r2SCAN predicts that the (11-20) surface of MgY2GeO6 (R-3) (10.8 Å film) has a valence band maximum below the vacuum level of 6.55 eV.

PBEsol gives the (001) wolframite-type iron(II) tungstate surface (t_film = 9.8 Å) (remark: doubtful: this method may have relaxed the cell to another structure than the given one) a valence band maximum below the vacuum level of 6.21 eV.

r2SCAN gives the (10-11) surface of SrTa2O6 (P-31m) (10.4 Å film) a valence band maximum below the vacuum level of 7.43 eV.

PBEsol predicts that the (11-20) BeBaPH surface (P3m1, No. 156) (t_film = 9.9 Å) has a valence band maximum below the vacuum level of 3.71 eV.